| crystal | symmetry | system | theory | remark | result |
|---|---|---|---|---|---|
| hexagonal lanthanum(III) oxide | P-3m1, no. 164 | Ti-for-La substitution, net spin 1 μB at charge 0 and 0 μB at charge -1, in a metastable form at charge -1 | HSE06 hybrid DFT | a lower electronic state was found; the host also self-traps holes; such energies were too low in their lab check | vertical photoluminescence energy for hole capture at charge -1 3.93 eV |
| H/Ge(111) at a coverage of one H on every top-layer Ge atom | - | etch step (*Ge)SiHF2 → *GeH + SiF2(g) (SiF2 leaving), 1.25 nm² cell | RPBE//r²SCAN+rVV10 | r2SCAN+rVV10 missed its lab check on desorption | energy of reaction to form the isolated products 1.30 eV |
| reaction Sc(Me-amd)Cp2* → Sc(CH3NC(CH3)NCH2)Cp2* + H* on Al/Sc-terminated Al3Sc(111) precovered with 15.3 Al per nm² | - | 2.03 nm² cell, Me-amd: N,N'-dimethylacetamidinate | harmonic transition-state theory on rev-vdW-DF2 | this method missed its lab check on clean surfaces' barriers; the surface itself rearranges; the layer rearranges into a higher form than its reference, and a lower one may exist; only an estimate, as no saddle converged; may be too fast, as any rise to the separated fragments isn't counted | 200 °C forward rate constant, log10(k/s⁻¹) -2.4; 300 °C forward rate constant, log10(k/s⁻¹) 0.1; 400 °C forward rate constant, log10(k/s⁻¹) 1.8; log10 of the reaction probability per gas-surface collision at 300 °C -10.3 |
| aqueous oxidation of the Si(OH)2-Si back bond at an edge site of an H-capped Si10 cluster modelling silicon (100), by H2O2 with NH3 | - | 3 further explicit waters, etchant at 1 mol/L, its parts already together, multistep oxidation | ωB97M-V/C-PCM//B3LYP-D4 | this method missed its lab check | G(reactant complex) − G(separated reactants) at 25 °C 25.8 kJ mol⁻¹; relative Gibbs energy of TS1 (Si-O formation, 25 °C, separated reactants taken as zero) 53.9 kJ mol⁻¹; ΔG(separated reactants → intermediate adduct) at 25 °C 25.0 kJ mol⁻¹; Gibbs free energy of TS2 (Si–O formation, Si–Si and O–O cleavage, H transfer) relative to the separated reactants at 25 °C 48.2 kJ mol⁻¹; ΔG(separated reactants → product complex) at 25 °C -500.9 kJ mol⁻¹ |
| a bilayer of BiTeI (I-Bi-Te from the bottom) on BiTeI (Te-Bi-I from the bottom) in AbC BcA stacking | - | sites lettered from the bottom, anions in capitals | optB86b-vdW | not checked against measurements | rigid-layer shear (C) mode frequency 10.1 cm-1; out-of-plane rigid-layer mode frequency 21.0 cm-1 |
| amine-functionalized monoclinic HfO2(001) bearing 3.8 bridging NH2 and 3.8 bridging OH groups per square nanometer | - | surface Hf atom (bonded to 6 O, and to O of the adsorbate; 1.6 Å below the adsorbate-free surface's top heavy atom) beside reacted CoCp(CO)2 (turned into C7H7CoNO2 (with NH2 from the slab, on Hf)), coverage 0.95 per nm² | HSE06 ΔSCF on r²SCAN+rVV10 geometries | its lab check passed, but had no case like this; the surface is metastable, as it has a lower form; other products may be lower; less sure, as electrons probably drifted into a level that the hole pulls down; less sure for a transition metal in a compound | EB(Hf 4f7/2) − EB(substrate Hf 4f7/2) 0.06 eV |
| SiO2(101) (α-cristobalite) terminated by 2.4 OH and 2.4 trimethylsilyloxy groups per nm² | - | band of the Si-O stretch of OH bonded to Si (mixed with the motion of the slab's own bonds; 2 modes per cell) at the reacting site before the step O-H* + HfCl4 → O-HfCl3* + HCl, 1.6 nm² cell | DFT (PBEsol) | such values missed their lab check in r2SCAN+rVV10; one of several forms of this termination | ω_harm (intensity-weighted mean) 939 cm-1 |
| O on N's site with added H near the interface of Si3N4 on the polar faces of Al0.25Ga0.75N | - | 4.1 Å into the Al0.25Ga0.75N from interface 1, the metal face, (0001), of Al0.25Ga0.75N against Si3N4 | HSE06 hybrid DFT | one site in one model; the passivant doesn't stay bonded at the defect; its depth differs with its charge; not checked against measurements | reaction energy ΔE of passivation by atom exchange with H2 molecules, for a Fermi level in the middle of the Al0.25Ga0.75N band gap (ΔE < 0 if exothermic) 1.34 eV |
| β-Si3N4(0001) surface terminated with 6.0 NH2 and 6.0 NH per nm² | - | band of the C-C stretch of CH bonded to two C and Ru (mixed with the bend of CH bonded to two C and Ru; the higher in wavenumber of 2 such; 2 modes per cell) at the reacting site after the step N-H* + RuCp2 → N-Ru(C5H5)* + CpH, 1.5 nm² cell | r²SCAN+rVV10 | not checked against measurements; the product may have lower forms | integrated IR absorption intensity per cell, polarised along the surface normal 1.0 km/mol |
| titanium trialuminide | I4/mmm, no. 139 | vanadium diffusion via vacancies, starting from V on Al's site and a vacancy of Al, whose lowest pair has V moved to Ti's site | RPBE on r²SCAN geometries | not checked against measurements; a lower, disordered structure isn't counted; the host rearranges differently round the pair and the lone vacancy | Eb(solute–vacancy), with Eb > 0 for attraction 0.24 eV |
| H-terminated Si(100)-(2×1) (one H per dimer atom) | - | etch step (*Si)2(*SiH)SiH + F2(g) → (*Si)(*SiH)SiHF + *SiF (F2 breaking the Si-Si back bond; doped with As; As in place of a subsurface Si, two bonds from the site), 1.18 nm² cell | r²SCAN+rVV10 | for very heavy doping, and the dopant's effect is uncertain by about 0.1 eV; its k-points omit Γ, so the gap may be too wide | highest occupied eigenvalue of the reacted slab, referenced to the vacuum level, with no gas-phase products present -3.82 eV; slab LUMO energy vs. vacuum after reaction, with any gas-phase product removed -3.71 eV |
| hydroxylated ZnO(10-10) surface of wurtzite with 3.0 terminal OH, 3.0 bridging OH and 3.0 H2O molecules per nm² | - | N atom (in C6H18N3Sn; bonded to 2 C and Sn; one of 2 alike) of the adsorbed product of the step O-H* + Sn(NMe2)4 → O-Sn(NMe2)3* + HNMe2, coverage 0.75 per nm² | PBEsol ΔSCF on r²SCAN+rVV10 geometries | not checked against measurements; the product may have lower forms | N 1s core-level shift relative to N bonded to 2 C and Sn in gas-phase Sn(NMe2)4 -1.17 eV |